Simulation summary

compound & system & functional & remark & net Ru GPC at 300 °C [atoms/nm²] \\
\hline
thermal ALD of Ru on Ru(10$\bar{1}$5) using (ethylbenzene)(1,3-cyclohexadiene)Ru(0) followed by NH$_3$ & doses: 10 Pa for 2 s then 100 Pa for 10 s, with 5 s purges, PhEt: ethylbenzene, chd: 1,3-cyclohexadiene & a mean-field microkinetic model on optB88-vdW//rev-vdW-DF2 (worse than guessing on published processes) & this model missed its lab check; every site acts as a step edge in the model; the precursor already loosens a ligand as it lands; the model has no sink for the precursor's carbon, so any that stays limits growth; self-limited growth, with solid C favoured; not yet steady; growth that counts as self-limited may still rise with the dose & 27 \\